First-principles data

DFT (r2SCAN) run on Sc₂NiPd (space group P4/mmm, #123), m/n superlattice, m = 2, n = 2 finished: density of states within about 0.4 eV of the Fermi level = 0.604 states/eV per atom
hybrid DFT (HSE06) run on Cd₂ScN (space group R-3m, #166) finished: density of states within about 0.4 eV of the Fermi level = 0.309 states/eV per atom
DFT (r2SCAN) run on YZn₂Al₂ (space group P4/nmm, #129) finished: density of states within about 0.4 eV of the Fermi level = 0.249 states/eV per atom
DFT (r2SCAN) run on Ti₁₀VCr (space group P-62m, #189), m/n superlattice, m = 1, n = 1 finished: density of states within about 0.4 eV of the Fermi level = 1.225 states/eV per atom, spin polarisation near the Fermi level = 15.38 %, largest spin moment on one atom = 3.325 μB
AM05 run on HfWSi (space group Pnma, #62) finished: density of states within about 0.4 eV of the Fermi level = 0.398 states/eV per atom
DFT (r2SCAN) run on ZrPtNiCd (space group F-43m, #216) finished: density of states within about 0.4 eV of the Fermi level = 0.614 states/eV per atom
DFT (PBEsol) run on Sc₆HfZr (space group Pm, #6), m/n superlattice, m = 1, n = 1 (remark: doubtful: the average over energy may be far from the value at the Fermi level itself, and can even change the other way) finished: density of states within about 0.4 eV of the Fermi level = 1.486 states/eV per atom
DFT (PBEsol) run on AlYAg₂ (space group Fm-3m, #225) finished: density of states within about 0.4 eV of the Fermi level = 0.402 states/eV per atom
HSE06+D3(BJ) run on Zr2Sn2S5Se2Te (space group P3m1), 4 + 4 superlattice finished: density of states within about 0.4 eV of the Fermi level = 0.103 states/eV per atom
DFT (r2SCAN) run on ZrTiMn₂Co₂ (space group Imm2, #44), m/n superlattice, m = 1, n = 1 (remark: doubtful: it relaxed to a cell whose proportions differ from the given one's by over 8%) finished: density of states within about 0.4 eV of the Fermi level = 0.639 states/eV per atom, spin polarisation near the Fermi level = -18.36 %, shear modulus (Hill average) = 82.51 GPa, Young's modulus (Hill average) = 204.0 GPa, highest zone-centre vibration of the computed cell = 351.7 cm⁻¹, largest spin moment on one atom = 3.109 μB
SCAN+rVV10 run on Y₂Pt₄PbGe (space group P-6m2, #187), m/n superlattice, m = 2, n = 2 finished: density of states within about 0.4 eV of the Fermi level = 0.428 states/eV per atom
AM05 run on Hf₂Ge (space group I4/mcm, #140) (remark: doubtful) finished: density of states within about 0.4 eV of the Fermi level = 0.440 states/eV per atom
hybrid DFT (HSE06) run on LaNiCu₂ (space group R3m, #160) finished: density of states within about 0.4 eV of the Fermi level = 0.423 states/eV per atom
OFR2 run on LaV₂Si₂C (space group P4/mmm, #123) finished: density of states within about 0.4 eV of the Fermi level = 0.652 states/eV per atom
DFT (PBEsol) run on K₂Ga₂O₂TeS (space group Pmm2, #25), m/n superlattice, m = 2, n = 2 (remark: doubtful: the k-mesh, or the interpolation on it, may be too coarse) finished: density of states within about 0.4 eV of the Fermi level = 0.172 states/eV per atom
DFT-LDA run on Ca₂Al₂Ga₂SnGe (space group Cmm2, #35), m/n superlattice, m = 2, n = 2 finished: density of states within about 0.4 eV of the Fermi level = 0.428 states/eV per atom
DFT-LDA run on Ba2Sr2Hg3Ga (space group Pmm2), 1 + 1 superlattice finished: density of states within about 0.4 eV of the Fermi level = 0.862 states/eV per atom
DFT (PBEsol) run on Au₄AgIn (space group Cmmm, #65) finished: density of states within about 0.4 eV of the Fermi level = 0.281 states/eV per atom
DFT (r2SCAN) run on hcp Sn (space group P63/mmc) finished: density of states within about 0.4 eV of the Fermi level = 0.510 states/eV per atom
vdW-DF3-opt1 run on NbSeS (space group R3m, #160), m/n superlattice, m = 2, n = 2 finished: density of states within about 0.4 eV of the Fermi level = 0.729 states/eV per atom
AM05 run on Ti₂Pd₃Pt₃ (space group R-3m, #166), m/n superlattice, m = 1, n = 1 (remark: doubtful: the average over energy may be far from the value at the Fermi level itself, and can even change the other way) finished: density of states within about 0.4 eV of the Fermi level = 0.728 states/eV per atom
DFT-LDA run on SrAgAu4 (space group P-6m2) finished: density of states within about 0.4 eV of the Fermi level = 0.363 states/eV per atom
DFT (r2SCAN) run on GdNiSn (space group P6₃/mmc, #194) finished: density of states within about 0.4 eV of the Fermi level = 0.604 states/eV per atom, spin polarisation near the Fermi level = 8.95 %, largest spin moment on one atom = 6.821 μB
DFT (r2SCAN) run on HfTiRhAu3 (space group P4mm), 2 + 2 superlattice finished: density of states within about 0.4 eV of the Fermi level = 0.521 states/eV per atom